Computed values

Ba and Zn on each other's sites in Ba2ZnAs2 in Ibam (charge: 0) was studied in r2SCAN+rVV10 (remark: ends as another defect, in which an exchanged atom lies far from the site that it was given), where its defect formation energy E_form of a closely spaced antisite pair equals 3.48 eV. Within r²SCAN, the (100) surface of LaIr4B4 in P42/n (ending in half a plane of La over Ir) is found to have an average surface stress (f_xx + f_yy)/2 (positive in tension) of -0.1 N/m. Within HSE06, Hf_i in orthorhombic ZrHfO4 in Cmmm, No. 65 is found to have a (3+/4+) defect level above the top of the valence band of 3.94 eV, a (3+/4+) defect level below the bottom of the conduction band of 1.36 eV, a (2+/3+) defect level above the top of the valence band of 3.95 eV, a (2+/3+) defect level below the bottom of the conduction band of 1.36 eV, a (0/2+) defect level above the top of the valence band of 4.70 eV and a (0/2+) defect level below the bottom of the conduction band of 0.60 eV. Within r²SCAN, the (10-11) face of trigonal CuNi3Sr2Si2 in P3m1, No. 156 (terminated by a half layer of Ni, with Si beneath) is found to have a workfunction of 4.2 eV.